DFT results

[HISS] HfRuSi2Ti in I-4m2, in the unit cell of HfRuNiSi2: lowest zone-center optical phonon frequency (negative if imaginary) = 137.9 cm^-1
[r2SCAN] LiO in P-62m: lowest zone-center optical phonon frequency (negative if imaginary) = 106.7 cm^-1, direction-averaged lattice contribution to the thermal conductivity at 300 K = 7.940 W/(m K), in-plane (⊥ c) lattice thermal conductivity at 300 K = 6.803 W/(m K), c-axis lattice thermal conductivity at 300 K = 10.21 W/(m K), isotopically pure lattice thermal conductivity κ_pure at 300 K, averaged over x, y and z = 7.976 W/(m K)